Relaxed structures from a DFT study of these cases:
- an N vacancy with added F near the interface of Si3N4 on the polar faces of GaN
- an N vacancy near the interface of Si3N4 on the polar faces of GaN

They can include metastable forms and reference structures, such as a clean host or a free molecule. Learned potentials proposed many of the starting structures, and made any amorphous part.

A periodic cell (FGa75H21N145Si50), relaxed in r2SCAN:
292
Lattice="11.4786 0 0 -0.4415 11.4701 0 -0.2932 -0.2245 23.9293" pbc="T T T"
H 7.317 10.31 0.025
N 10.16 1.206 0.4
N 0.075 6.602 0.541
N 0.789 3.474 0.68
N 9.221 4.42 0.687
N 1.764 0.453 0.778
N 7.039 1.98 0.811
N 6.227 5.025 0.793
N 3.11 5.762 0.834
N 2.213 8.847 0.821
N 10.593 9.64 0.771
N 4.342 11.076 0.813
N 8.362 7.385 0.935
N 5.303 8.075 0.908
N 4.03 2.717 0.955
N 7.45 10.407 1.018
Ga 8.794 2.499 1.238
Ga 0.429 1.65 1.302
Ga 1.831 7.012 1.342
Ga 10.197 7.839 1.345
Ga 9.267 10.964 1.312
Ga 2.613 4.052 1.363
Ga 11.027 4.824 1.364
Ga 4.797 6.257 1.419
Ga 0.901 10.198 1.353
Ga 6.571 0.282 1.458
Ga 3.435 0.904 1.472
Ga 5.839 3.231 1.523
Ga 7.93 5.598 1.496
Ga 3.956 9.324 1.511
Ga 7.035 8.619 1.566
N 0.391 1.724 3.297
N 8.839 2.502 3.266
N 2.6 3.988 3.343
N 11.02 4.811 3.296
N 1.734 7.083 3.33
N 10.153 7.845 3.307
N 0.858 10.129 3.333
N 9.256 10.931 3.293
N 6.57 0.201 3.41
N 3.509 0.945 3.414
N 5.724 3.276 3.442
N 7.929 5.56 3.406
N 4.852 6.311 3.388
N 3.944 9.36 3.424
N 7.037 8.611 3.47
Ga 1.715 0.449 3.982
Ga 10.133 1.231 3.98
Ga 7.069 1.989 3.992
Ga 3.935 2.742 4.013
Ga 0.846 3.491 3.968
Ga 9.264 4.262 3.974
Ga 3.054 5.787 3.957
Ga -0.01 6.584 3.992
Ga 8.399 7.347 4.026
Ga 2.151 8.856 4.01
Ga 10.575 9.647 3.964
Ga 7.492 10.425 4.01
Ga 6.153 5.053 4.053
Ga 5.262 8.078 4.064
Ga 4.38 11.155 4.063
N 10.121 1.22 5.948
N 0.837 3.502 5.931
N 9.246 4.27 5.928
N 3.045 5.796 5.93
N -0.04 6.574 5.943
N 10.557 9.646 5.926
N 1.712 0.454 5.954
N 7.039 1.981 5.951
N 3.927 2.744 5.968
N 6.145 5.039 5.984
N 8.372 7.347 5.964
N 5.25 8.092 5.995
N 2.151 8.871 5.96
N 7.48 10.412 5.961
N 4.369 11.158 6.003
Ga 6.585 0.203 6.608
Ga 3.47 0.967 6.616
Ga 0.405 1.728 6.618
Ga 8.796 2.49 6.591
Ga 5.698 3.243 6.592
Ga 2.599 4.019 6.593
Ga 11.011 4.781 6.581
Ga 7.918 5.553 6.568
Ga 4.801 6.298 6.603
Ga 1.735 7.078 6.581
Ga 10.135 7.875 6.595
Ga 7.027 8.623 6.581
Ga 3.914 9.368 6.609
Ga 0.833 10.148 6.616
Ga 9.243 10.908 6.606
N 8.774 2.493 8.542
N 5.679 3.234 8.543
N 11.008 4.786 8.535
N 7.896 5.563 8.504
N 4.796 6.285 8.548
N 1.729 7.084 8.526
N 10.124 7.903 8.545
N 7.007 8.625 8.523
N 3.902 9.354 8.549
N 6.56 0.191 8.566
N 3.458 0.967 8.572
N 0.401 1.725 8.592
N 2.588 4.015 8.553
N 0.829 10.147 8.587
N 9.227 10.906 8.568
Ga 9.22 4.298 9.127
Ga -0.042 6.597 9.134
Ga 8.347 7.354 9.119
Ga 5.242 8.079 9.141
Ga 10.099 1.223 9.197
Ga 7.003 1.976 9.191
Ga 3.909 2.749 9.217
Ga 0.845 3.511 9.241
Ga 6.139 5.015 9.155
Ga 3.021 5.796 9.199
Ga 2.143 8.855 9.219
Ga 7.455 10.394 9.192
Ga 4.327 11.139 9.175
Ga 1.72 0.441 9.28
Ga 10.558 9.678 9.282
N 9.199 4.337 11.05
N 8.342 7.378 11.033
N 10.063 1.238 11.138
N 6.141 4.982 11.107
N 3.001 5.797 11.145
N -0.062 6.633 11.054
N 5.239 8.042 11.076
N 4.275 11.09 11.111
N 6.991 1.956 11.16
N 3.897 2.756 11.173
N 0.826 3.523 11.238
N 2.141 8.83 11.175
N 7.426 10.391 11.16
N 1.72 0.427 11.263
N 10.553 9.742 11.315
Ga 6.471 0.151 11.723
Ga 8.772 2.561 11.696
Ga 10.959 4.865 11.652
Ga 7.87 5.622 11.709
Ga 4.794 6.244 11.706
Ga 10.087 7.897 11.729
Ga 6.99 8.583 11.703
Ga 3.926 9.279 11.75
Ga 5.667 3.217 11.783
Ga 1.671 7.049 11.815
Ga 3.491 0.963 11.861
Ga 0.352 1.707 11.852
Ga 2.6 4.048 11.928
Ga 9.122 10.996 11.871
Ga 0.926 10.103 12.009
H 3.769 1.126 13.449
H 0.211 1.504 13.389
N 8.92 2.947 13.548
N 6.072 -0.021 13.552
N 10.774 5.199 13.581
N 8.062 5.774 13.625
N 4.991 6.088 13.605
N 9.973 7.82 13.626
N 6.954 8.274 13.591
N 1.38 7.13 13.734
N 4.034 8.673 13.74
N 2.932 4.256 13.806
N 8.992 -0.012 13.936
N 5.554 3.127 13.874
H -0.034 4.536 14.004
N 1.55 9.821 13.958
H 6.524 3.369 14.11
Si 9.129 4.57 14.075
Si 8.375 7.417 14.143
H 4.245 9.61 14.121
Si 5.465 7.6 14.193
Si -0.24 6.837 14.258
H 0.422 2.649 14.437
Si 4.533 4.638 14.367
Si 2.358 8.337 14.483
H 9.293 10.963 14.484
Si 5.549 1.312 14.575
Si 6.926 11.165 14.627
Si 8.796 1.709 14.707
N 0.522 3.39 15.136
N 7.217 1.365 15.28
Si 2.146 3.889 15.27
Si 0.872 10.596 15.254
N 1.488 0.802 15.537
N 9.179 4.324 15.742
N 10.642 10.632 15.66
N 8.431 7.854 15.849
N 4.608 0.44 15.913
N 10.064 1.83 15.895
N 3.321 2.718 15.873
N 5.648 7.637 15.903
N 6.551 10.164 15.937
N -0.412 6.789 16.005
N 4.671 4.812 16.104
Si 10.589 3.451 16.159
N 2.762 8.043 16.171
Si -0.146 0.792 16.272
Si 2.979 1.161 16.328
H 9.026 5.116 16.353
N 1.924 5.248 16.387
Si 6.994 8.57 16.439
Si 9.776 7.582 16.88
Si 4.327 7.917 16.901
N 1.255 10.023 16.898
Si 5.22 10.849 16.924
Si 4.487 3.327 17.001
H 6.36 2.036 17.089
Si 0.478 5.754 17.144
Si 3.404 5.374 17.216
Si -0.399 10.187 17.285
N 4.207 9.561 17.547
N 11.057 4.206 17.595
Si 2.47 9.169 17.628
N 5.63 2.338 17.739
H 6.779 6.054 17.819
N 10.27 8.905 17.923
N -0.194 0.302 17.991
N 2.561 1.318 17.997
N 9.372 6.435 18.069
N 4.011 6.688 18.103
N 6.768 0.099 18.189
N 3.439 3.98 18.22
N 7.017 8.736 18.15
H 1.91 0.626 18.343
H 8.661 2.174 18.574
N 0.587 6.752 18.583
Si 7.897 6.005 18.772
Si 7.29 10.33 18.868
N 9.573 2.205 19.022
Si 2.646 2.706 19.006
Si 10.02 3.884 19.009
Si 5.844 1.261 19.176
N 8.328 4.435 19.293
Si 10.241 0.664 19.353
Si 10.542 6.505 19.353
N 2.057 8.886 19.373
N 8.894 10.636 19.442
Si 10.059 9.287 19.619
Si 6.442 8.102 19.723
Si 4.233 6.259 19.824
N 4.871 -0.059 19.992
N 1.273 3.012 20.037
N 10.888 4.966 20.044
Si 1.576 7.281 19.953
N 5.406 4.912 20.146
N 3.808 2.322 20.191
N 7.476 6.862 20.236
N 2.523 5.854 20.282
N 9.883 7.762 20.306
N 4.836 7.9 20.284
N 6.562 9.737 20.311
N 6.417 2.476 20.354
Si 7.127 4.046 20.417
Si 1.081 4.652 20.604
N -0.094 9.913 20.577
Si 1.639 10.123 20.65
N 2.026 0.411 20.782
Si 4.938 3.38 20.76
Si 4.707 9.717 20.809
Si 3.705 0.774 20.9
N 10.771 0.88 21.049
H -0.494 10.719 21.077
Si 0.844 1.667 21.166
Si 8.682 7.362 21.461
H 0.114 8.184 21.545
N 0.688 7.341 21.573
N 3.078 9.899 21.716
Si 7.191 10.046 21.911
N 7.398 4.39 22.132
N 8.23 0.245 22.156
N 0.691 4.733 22.296
N 8.18 8.733 22.306
Si 9.655 1.231 22.443
N 9.553 6.042 22.374
N 5.483 10.045 22.42
H 7.423 0.775 22.501
N 4.208 0.927 22.54
N 9.9 3.005 22.461
N 4.814 3.645 22.455
H 5.553 6.201 22.607
F 2.48 2.844 22.665
Si -0.16 6.19 22.654
Si 8.949 4.422 22.834
Si 0.182 3.185 22.856
Si 5.925 4.818 22.969
Si 4.059 10.781 22.997
Si 3.937 2.435 23.206
H 1.994 8.626 23.729
H 10.223 9.402 23.679
H 5.046 7.92 23.818
H 8.008 7.306 23.853

A periodic cell (FGa75H21N145Si50, charge +1, net moment 1 μB), relaxed in r2SCAN:
292
Lattice="11.4786 0 0 -0.4415 11.4701 0 -0.2932 -0.2245 23.9293" pbc="T T T"
H 7.209 10.393 0.006
N 10.264 1.131 0.287
N 6.485 2.026 0.534
N 0.065 6.612 0.542
N 9.2 4.449 0.674
N 1.732 0.447 0.79
N 0.759 3.524 0.766
N 6.2 5.052 0.819
N 3.093 5.793 0.835
N 2.168 8.847 0.84
N 10.559 9.645 0.784
N 4.278 11.037 0.796
N 3.958 2.722 0.907
N 8.332 7.417 0.931
N 5.278 8.102 0.906
N 7.393 10.477 0.994
Ga 8.688 2.478 1.209
Ga 0.411 1.64 1.328
Ga 2.636 4.064 1.336
Ga 9.231 10.991 1.293
Ga 6.466 0.311 1.437
Ga 10.966 4.875 1.434
Ga 4.772 6.301 1.428
Ga 1.806 7.021 1.377
Ga 10.169 7.859 1.355
Ga 0.863 10.202 1.375
Ga 3.389 0.924 1.465
Ga 7.907 5.631 1.503
Ga 3.906 9.317 1.533
Ga 7.006 8.668 1.556
Ga 5.689 3.365 1.687
N 0.35 1.746 3.302
N 8.759 2.544 3.304
N 2.58 4.007 3.335
N 10.98 4.838 3.336
N 10.128 7.865 3.312
N 0.828 10.142 3.348
N 9.225 10.959 3.278
N 6.53 0.255 3.378
N 3.474 0.964 3.417
N 7.9 5.595 3.413
N 4.828 6.336 3.396
N 1.708 7.096 3.352
N 3.915 9.379 3.438
N 5.686 3.31 3.536
N 7.009 8.649 3.459
Ga 1.681 0.463 3.994
Ga 10.082 1.262 3.978
Ga 0.824 3.513 3.974
Ga 9.219 4.293 4.01
Ga 3.032 5.8 3.975
Ga -0.037 6.613 4.021
Ga 8.372 7.384 4.033
Ga 2.123 8.873 4.032
Ga 10.542 9.673 3.969
Ga 7.46 10.465 3.997
Ga 7.035 2.008 4.054
Ga 3.875 2.751 4.053
Ga 6.136 5.109 4.099
Ga 5.24 8.106 4.074
Ga 4.345 11.179 4.067
N 10.099 1.241 5.948
N 0.82 3.52 5.936
N 3.03 5.811 5.943
N 10.535 9.666 5.93
N 1.692 0.471 5.961
N 7.012 1.997 5.989
N 3.901 2.759 5.993
N 9.224 4.297 5.956
N 6.129 5.065 6.015
N -0.058 6.595 5.963
N 8.353 7.371 5.968
N 5.234 8.112 6.002
N 2.132 8.888 5.975
N 7.455 10.438 5.95
N 4.351 11.176 6.005
Ga 6.562 0.214 6.629
Ga 3.449 0.978 6.632
Ga 0.384 1.746 6.624
Ga 8.779 2.509 6.606
Ga 5.673 3.264 6.616
Ga 2.577 4.037 6.613
Ga 10.995 4.799 6.596
Ga 7.904 5.581 6.594
Ga 4.781 6.322 6.623
Ga 1.72 7.094 6.596
Ga 10.116 7.897 6.607
Ga 7.011 8.647 6.586
Ga 3.898 9.386 6.619
Ga 0.812 10.165 6.627
Ga 9.221 10.929 6.608
N 11.003 4.798 8.547
N 7.89 5.58 8.523
N 1.724 7.096 8.537
N 7.002 8.639 8.527
N 6.551 0.199 8.58
N 3.451 0.976 8.585
N 0.395 1.737 8.598
N 8.767 2.506 8.553
N 5.67 3.248 8.561
N 2.581 4.028 8.567
N 4.789 6.301 8.563
N 10.118 7.915 8.555
N 3.896 9.367 8.556
N 0.823 10.16 8.597
N 9.219 10.918 8.569
Ga 9.215 4.31 9.138
Ga -0.047 6.609 9.142
Ga 8.343 7.369 9.132
Ga 10.094 1.234 9.202
Ga 6.998 1.987 9.198
Ga 3.901 2.759 9.228
Ga 6.134 5.029 9.167
Ga 3.015 5.808 9.21
Ga 5.239 8.095 9.151
Ga 2.138 8.866 9.225
Ga 7.452 10.405 9.199
Ga 4.32 11.149 9.188
Ga 1.713 0.452 9.29
Ga 0.838 3.52 9.251
Ga 10.552 9.69 9.287
N 8.35 7.383 11.046
N 10.07 1.243 11.142
N 9.204 4.341 11.059
N 6.147 4.988 11.115
N -0.056 6.637 11.062
N 5.25 8.05 11.086
N 4.279 11.096 11.122
N 6.996 1.96 11.166
N 3.901 2.76 11.183
N 0.832 3.527 11.248
N 3.007 5.802 11.154
N 2.15 8.834 11.182
N 7.436 10.395 11.163
N 1.727 0.434 11.278
N 10.561 9.746 11.322
Ga 6.482 0.153 11.72
Ga 8.778 2.564 11.698
Ga 10.965 4.869 11.654
Ga 7.877 5.625 11.716
Ga 4.8 6.251 11.708
Ga 10.098 7.902 11.736
Ga 7.001 8.59 11.712
Ga 5.676 3.221 11.781
Ga 1.678 7.052 11.817
Ga 3.935 9.283 11.756
Ga 3.501 0.969 11.869
Ga 0.355 1.712 11.86
Ga 2.607 4.053 11.93
Ga 9.132 11 11.871
Ga 0.935 10.106 12.008
H 0.21 1.51 13.398
N 6.098 -0.038 13.55
H 3.82 1.133 13.462
N 8.939 2.94 13.552
N 10.794 5.19 13.587
N 8.082 5.768 13.634
N 5.011 6.086 13.605
N 10 7.813 13.635
N 6.982 8.273 13.602
N 1.405 7.116 13.742
N 4.06 8.665 13.75
N 2.959 4.251 13.808
N 9.018 -0.022 13.935
N 5.583 3.122 13.871
H -0.011 4.527 13.999
N 1.585 9.808 13.96
H 6.555 3.363 14.099
Si 9.147 4.561 14.078
Si 8.401 7.408 14.146
H 4.268 9.603 14.127
Si 5.493 7.593 14.194
Si -0.216 6.824 14.259
H 0.447 2.649 14.433
Si 4.564 4.631 14.358
Si 2.388 8.322 14.481
H 9.32 10.952 14.476
Si 5.576 1.301 14.558
Si 6.953 11.151 14.623
Si 8.82 1.696 14.703
N 0.554 3.377 15.146
Si 0.912 10.589 15.248
N 7.242 1.351 15.279
Si 2.179 3.876 15.268
N 1.53 0.795 15.526
N 9.202 4.312 15.747
N 10.682 10.626 15.656
N 4.647 0.428 15.911
N 10.09 1.816 15.895
N 3.368 2.714 15.871
N 5.684 7.619 15.908
N 8.466 7.837 15.857
N 6.584 10.148 15.936
N -0.381 6.764 16.011
N 4.716 4.808 16.096
Si 10.612 3.438 16.155
N 2.798 8.02 16.177
Si -0.105 0.789 16.253
Si 3.029 1.153 16.303
H 9.054 5.107 16.354
N 1.958 5.222 16.404
Si 7.029 8.555 16.436
Si 9.81 7.561 16.881
Si 4.37 7.899 16.907
N 1.297 10.024 16.901
Si 5.257 10.833 16.915
Si 4.55 3.318 16.985
H 6.409 2.015 17.074
Si 0.504 5.726 17.142
Si 3.45 5.362 17.205
Si -0.361 10.178 17.276
N 4.243 9.547 17.548
N 11.074 4.179 17.603
Si 2.508 9.144 17.6
N 5.697 2.335 17.739
H 6.796 6.038 17.839
N 10.319 8.888 17.918
N -0.154 0.3 17.982
N 2.634 1.315 17.975
N 9.399 6.414 18.078
N 4.053 6.667 18.11
N 6.826 0.081 18.18
N 3.512 3.975 18.216
N 7.057 8.715 18.152
H 2.072 0.57 18.356
H 8.71 2.152 18.464
N 0.607 6.71 18.589
Si 7.923 5.991 18.782
Si 7.334 10.305 18.864
N 9.563 2.181 19.02
Si 2.728 2.702 18.972
Si 10.026 3.863 19.008
Si 5.917 1.242 19.161
Si 10.257 0.65 19.314
N 8.341 4.42 19.312
N 2.099 8.828 19.343
Si 10.566 6.476 19.361
N 8.943 10.616 19.436
Si 10.103 9.266 19.608
Si 6.477 8.083 19.721
Si 4.267 6.231 19.826
Si 1.606 7.237 19.934
N 4.944 -0.062 19.989
N 1.319 2.983 20.008
N 10.916 4.926 20.059
N 3.8 2.324 20.232
N 5.417 4.875 20.203
N 2.546 5.808 20.275
N 7.505 6.844 20.25
N 9.915 7.745 20.303
N 4.872 7.876 20.283
N 6.603 9.719 20.311
N 6.435 2.443 20.386
Si 7.126 4.035 20.429
N 2.132 0.313 20.617
Si 1.11 4.632 20.593
N -0.039 9.873 20.573
Si 1.704 10.031 20.601
Si 0.964 1.507 20.834
Si 4.942 3.342 20.826
Si 4.757 9.697 20.797
Si 3.776 0.764 20.888
N 10.87 0.919 21.002
H -0.43 10.646 21.115
Si 8.714 7.364 21.461
H 0.155 8.173 21.52
N 0.723 7.326 21.561
N 3.108 9.839 21.691
H 7.504 0.877 21.917
Si 7.229 10.04 21.915
N 8.299 0.249 22.073
N 7.414 4.361 22.151
N 0.772 4.742 22.311
N 8.226 8.737 22.31
N 9.591 6.035 22.358
N 5.509 10.026 22.414
N 4.19 0.86 22.537
Si 9.74 1.185 22.461
F 1.17 2.107 22.47
N 10.015 3.01 22.466
N 4.822 3.551 22.518
H 5.519 6.153 22.593
Si -0.128 6.216 22.664
Si 8.968 4.438 22.836
Si 0.129 3.379 23.038
Si 5.914 4.789 22.987
Si 4.043 10.699 22.985
Si 4.715 2.146 23.48
H 1.951 8.618 23.749
H 10.198 9.411 23.692
H 7.986 7.34 23.848
H 5.009 7.943 23.816

A periodic cell (FGa75H21N145Si50, charge +2), relaxed in r2SCAN:
292
Lattice="11.4786 0 0 -0.4415 11.4701 0 -0.2932 -0.2245 23.9293" pbc="T T T"
H 7.149 10.439 0.032
N 0.019 6.603 0.549
N 9.984 1.3 0.594
N 6.644 2.097 0.67
N 0.673 3.481 0.693
N 9.095 4.506 0.748
N 1.659 0.473 0.83
N 6.127 5.097 0.823
N 3.036 5.785 0.813
N 2.117 8.858 0.849
N 10.496 9.695 0.802
N 4.27 11.052 0.805
N 4.019 2.7 0.903
N 8.279 7.458 0.93
N 5.221 8.118 0.921
N 7.344 10.505 1.022
Ga 8.589 2.599 1.247
Ga 2.58 4.031 1.245
Ga 0.351 1.68 1.393
Ga 10.944 4.855 1.414
Ga 4.695 6.32 1.443
Ga 1.757 7.017 1.379
Ga 10.126 7.878 1.353
Ga 0.815 10.217 1.393
Ga 9.166 10.992 1.395
Ga 6.42 0.314 1.505
Ga 3.344 0.936 1.455
Ga 7.818 5.699 1.541
Ga 3.851 9.332 1.547
Ga 6.947 8.691 1.571
Ga 5.645 3.427 1.732
N 8.678 2.533 3.234
N 0.302 1.75 3.347
N 2.534 3.994 3.286
N 10.935 4.826 3.324
N 1.662 7.092 3.35
N 10.082 7.867 3.311
N 9.169 10.953 3.338
N 6.483 0.257 3.419
N 3.431 0.964 3.411
N 7.838 5.609 3.437
N 4.771 6.341 3.402
N 3.866 9.384 3.448
N 0.781 10.141 3.362
N 6.959 8.653 3.471
N 5.637 3.327 3.57
Ga 1.641 0.461 4.007
Ga 10.031 1.268 3.99
Ga 0.79 3.52 3.98
Ga 9.168 4.295 3.986
Ga 2.979 5.785 3.965
Ga -0.085 6.605 4.014
Ga 8.329 7.395 4.049
Ga 2.076 8.867 4.041
Ga 10.504 9.665 3.996
Ga 7.405 10.456 4.042
Ga 6.972 2.017 4.074
Ga 3.818 2.752 4.053
Ga 6.079 5.127 4.13
Ga 5.188 8.108 4.086
Ga 4.287 11.181 4.087
N 10.052 1.246 5.949
N 0.788 3.52 5.937
N 9.183 4.283 5.93
N 2.992 5.8 5.934
N 10.501 9.662 5.946
N 1.656 0.466 5.97
N 6.976 1.997 5.997
N 3.861 2.755 5.994
N 6.09 5.066 6.034
N -0.098 6.588 5.955
N 8.319 7.37 5.977
N 5.197 8.108 6.009
N 2.096 8.88 5.981
N 7.414 10.432 5.977
N 4.311 11.175 6.017
Ga 6.522 0.213 6.643
Ga 3.41 0.977 6.645
Ga 0.349 1.745 6.622
Ga 8.74 2.51 6.62
Ga 5.631 3.264 6.624
Ga 2.542 4.034 6.622
Ga 10.957 4.793 6.588
Ga 7.872 5.576 6.593
Ga 4.738 6.32 6.633
Ga 1.684 7.082 6.592
Ga 10.084 7.89 6.615
Ga 6.974 8.637 6.603
Ga 3.862 9.381 6.627
Ga 0.781 10.16 6.637
Ga 9.186 10.927 6.616
N 10.976 4.789 8.538
N 7.869 5.572 8.52
N 1.701 7.082 8.531
N 6.979 8.628 8.536
N 6.523 0.193 8.587
N 3.425 0.971 8.593
N 0.37 1.73 8.595
N 8.739 2.501 8.559
N 5.642 3.241 8.565
N 2.557 4.019 8.572
N 4.763 6.294 8.569
N 10.096 7.906 8.558
N 3.876 9.359 8.559
N 0.802 10.152 8.604
N 9.195 10.912 8.572
Ga 9.193 4.306 9.138
Ga -0.069 6.598 9.14
Ga 8.322 7.359 9.137
Ga 10.07 1.228 9.199
Ga 6.97 1.98 9.203
Ga 3.876 2.753 9.236
Ga 0.814 3.513 9.248
Ga 6.112 5.023 9.168
Ga 2.993 5.798 9.215
Ga 5.217 8.085 9.158
Ga 2.12 8.851 9.216
Ga 7.426 10.396 9.198
Ga 4.293 11.14 9.194
Ga 1.688 0.447 9.294
Ga 10.529 9.681 9.285
N 10.055 1.235 11.136
N 9.192 4.336 11.056
N 6.138 4.978 11.115
N -0.064 6.624 11.06
N 8.342 7.372 11.05
N 5.244 8.037 11.09
N 4.261 11.082 11.127
N 6.978 1.948 11.167
N 3.888 2.75 11.191
N 0.821 3.517 11.248
N 3.001 5.787 11.159
N 2.147 8.811 11.166
N 7.42 10.383 11.158
N 1.714 0.428 11.29
N 10.55 9.735 11.317
Ga 10.954 4.857 11.648
Ga 6.467 0.138 11.717
Ga 8.76 2.558 11.681
Ga 7.866 5.615 11.719
Ga 4.793 6.24 11.713
Ga 10.092 7.889 11.733
Ga 6.995 8.579 11.714
Ga 5.664 3.214 11.784
Ga 1.672 7.037 11.809
Ga 3.927 9.267 11.758
Ga 3.493 0.96 11.874
Ga 0.335 1.705 11.852
Ga 2.598 4.042 11.937
Ga 9.117 10.989 11.854
Ga 0.934 10.084 11.974
H 0.155 1.527 13.397
N 6.082 -0.066 13.546
H 3.859 1.141 13.472
N 8.921 2.94 13.532
N 10.801 5.168 13.588
N 8.091 5.76 13.638
N 5.026 6.067 13.609
N 10.018 7.794 13.635
N 7.001 8.264 13.608
N 1.421 7.082 13.741
N 4.094 8.626 13.749
N 2.961 4.236 13.817
N 9.001 -0.032 13.901
N 5.583 3.114 13.872
N 1.68 9.764 13.887
H 0.003 4.513 13.988
H 6.556 3.351 14.096
Si 9.149 4.548 14.076
Si 8.419 7.397 14.144
H 4.288 9.57 14.118
Si 5.519 7.57 14.199
Si -0.199 6.802 14.253
H 0.453 2.691 14.389
Si 4.571 4.619 14.364
H 9.317 10.934 14.411
Si 5.562 1.288 14.54
Si 2.43 8.273 14.464
Si 6.946 11.136 14.606
Si 8.799 1.686 14.661
N 0.574 3.343 15.172
Si 1.026 10.567 15.151
N 7.236 1.338 15.253
Si 2.2 3.862 15.284
N 1.629 0.779 15.397
N 10.772 10.605 15.465
N 9.213 4.294 15.748
N 10.095 1.792 15.831
N 4.663 0.423 15.917
N 3.39 2.713 15.893
N 5.707 7.607 15.918
N 8.486 7.827 15.86
N 6.603 10.147 15.938
Si -0.025 0.797 15.984
N -0.363 6.742 16.008
N 4.723 4.813 16.104
Si 10.614 3.414 16.151
N 2.817 7.999 16.177
Si 3.059 1.144 16.298
H 9.06 5.09 16.352
N 1.974 5.204 16.418
Si 7.048 8.554 16.43
N 1.337 10.03 16.835
Si 9.837 7.554 16.869
Si 4.388 7.89 16.91
Si 5.272 10.838 16.914
Si 4.575 3.325 16.995
H 6.472 2.06 17.091
Si 0.531 5.721 17.146
Si -0.332 10.167 17.095
Si 3.463 5.354 17.225
N 4.257 9.544 17.541
N 11.091 4.129 17.614
Si 2.524 9.146 17.591
N -0.106 0.334 17.712
N 5.738 2.362 17.739
H 6.875 5.999 17.857
N 10.35 8.938 17.855
N 2.605 1.299 17.961
N 9.467 6.426 18.095
N 4.067 6.667 18.125
N 7.092 8.735 18.148
N 6.834 0.106 18.175
N 3.53 3.964 18.236
H 2.067 0.553 18.371
N 0.671 6.747 18.568
Si 10.178 0.641 18.779
Si 8.005 5.974 18.8
Si 7.332 10.33 18.845
Si 2.775 2.664 18.99
Si 10.125 3.896 19.055
Si 5.903 1.291 19.173
N 9.83 2.164 19.34
N 8.989 10.703 19.329
N 8.434 4.412 19.38
Si 10.644 6.521 19.365
N 2.096 8.867 19.367
Si 10.175 9.337 19.553
Si 6.559 8.093 19.719
Si 4.305 6.241 19.835
H 9.012 2.113 19.949
N 5.037 -0.147 19.999
Si 1.645 7.254 19.954
N 4.036 2.202 20.083
N 1.482 2.987 20.122
N 11.018 4.975 20.051
N 5.446 4.875 20.196
N 7.587 6.856 20.247
N 2.597 5.842 20.325
N 9.989 7.826 20.281
N 4.952 7.886 20.276
N 6.727 9.723 20.334
N 6.56 2.47 20.419
Si 7.155 4.112 20.471
N -0.028 10.068 20.514
Si 1.757 10.083 20.637
N 2.249 0.343 20.727
Si 1.194 4.623 20.65
Si 5.02 3.319 20.821
Si 4.84 9.667 20.818
Si 3.925 0.705 20.915
H -0.425 10.786 21.117
Si 1.362 1.667 21.3
Si 8.79 7.398 21.457
N 0.737 7.301 21.585
H 0.141 8.128 21.569
H 7.779 0.881 21.681
N 3.187 9.826 21.724
Si 7.333 10.041 21.945
N 8.496 0.255 22.079
N -0.047 1.516 22.211
N 7.312 4.552 22.183
N 0.687 4.634 22.321
N 8.329 8.752 22.338
N 9.586 6.06 22.358
N 5.61 9.981 22.441
N 4.451 0.841 22.535
F 2.251 2.353 22.478
N 9.692 3.107 22.542
N 4.835 3.535 22.507
H 5.265 6.19 22.609
Si -0.135 6.15 22.675
Si 9.723 1.334 22.752
Si -0.059 3.198 22.925
Si 8.832 4.546 22.908
Si 5.798 4.87 22.988
Si 4.144 10.674 23.005
Si 4.819 2.155 23.499
H 10.104 9.446 23.712
H 7.935 7.378 23.845
H 4.954 7.948 23.83
H 1.906 8.63 23.758
